Simulation summary

Task: estimate the PBE result for a 2D form of Hf3S5Te (ε_biax = +1.5% in plane).
Answer: energy relative to the unstrained cell 4.222 meV/atom and mean in-plane stress, positive in tension 1.225 N/m

Q: What does r2SCAN give for Ta2O5 (Pmmn)?
A: The density is 7.558 g/cm³, the mean distance to the nearest neighbour is 1.917 Å, the lattice constant a is 3.844 Å, the lattice constant b is 13.04 Å, the lattice constant c is 3.874 Å and the mean distance from the Ta site to its 5 nearest neighbours is 1.952 Å.
Measurements on Ta2O5 (rhombic) find a density of 8.2 g/cm³.